Calculated properties

SiH$_2$F(ads) on Ru(0001)
functional: r2SCAN+rVV10//rev-vdW-DF2
remark: the same calculation in rev-vdW-DF2 missed its lab check; some starts fell apart, so it may be short-lived
formation energy taking HF(g), SiH$_4$(g) and H$_2$(g) as reference states: -4.04 eV